Relaxed structures from a DFT study of the aqueous oxidation of the Si-Ge bond of SiH-Ge at a corner of a ten-atom cage cut from silicon and capped with H, as on a (111) face, with Si elsewhere (a cluster model of SiGe) by peracetic acid; 3 further explicit waters, one-step oxidation

They can include metastable forms and fragments. Learned potentials proposed many of the starting structures.

The reactants' complex (2 C, 1 Ge, 26 H, 6 O and 9 Si atoms, singlet), relaxed in B3LYP-D4 in a continuum of water:
44
pbc="F F F"
Si 3.41 -3.145 -1.225
Si 4.109 -1.295 0.039
Si 3.308 0.677 -0.956
Si 0.963 0.645 -1.068
Si 0.332 -1.212 -2.355
Si 1.065 -3.191 -1.325
Si 0.21 -3.377 0.853
Si 0.915 -1.558 2.156
Si 3.26 -1.518 2.217
Ge 0.167 0.502 1.186
O -4.238 2.428 0.272
O -4.157 1.006 0.397
C -3.422 0.427 -0.577
C -3.403 -1.061 -0.408
O -2.857 1.05 -1.452
O -0.67 4.228 0.813
O -1.84 3.656 -1.588
O -2.734 3.229 2.241
H 3.97 -3.062 -2.603
H 3.918 -4.4 -0.602
H 5.601 -1.257 0.088
H 3.761 1.855 -0.164
H 3.886 0.803 -2.324
H 0.486 1.9 -1.714
H -1.137 -1.255 -2.568
H 0.98 -1.106 -3.694
H 0.624 -4.365 -2.134
H -1.278 -3.436 0.815
H 0.697 -4.647 1.463
H 0.377 -1.69 3.541
H 3.782 -2.774 2.825
H 3.721 -0.38 3.062
H -1.364 0.626 1.282
H 0.778 1.676 1.99
H -1.023 4.01 -0.087
H -3.613 -1.529 -1.38
H -2.386 -1.35 -0.102
H -4.122 -1.4 0.347
H -1.17 3.525 -2.276
H -3.667 2.739 1.055
H -2.27 2.778 -1.492
H 0.113 3.666 0.923
H -3.141 3.954 2.739
H -1.94 3.627 1.792
